Computed values

At the GGA-PBEsol level, V2NiSi2 (space group Immm) (on the lattice of Nb2NiSi2) shows a lowest zone-centre optic mode frequency (negative when imaginary) of 88.18 cm^-1.
At the GGA-PBEsol level, MgHfF6 (space group C2/m, monoclinic) shows a Debye temperature Θ_D from the average sound velocity of 392.3 K.
At the SCAN level, AgPt2Zn2Ga2 (space group R-3m, rhombohedral) shows a D(E) averaged from about 0.2 eV below to about 0.2 eV above E_F of 0.269 states/eV per atom.
According to r²SCAN+D3(BJ), TiPt2S3Se3 (space group Cm, monoclinic) has a lowest zone-centre optic mode frequency (negative when imaginary) of 42.86 cm^-1.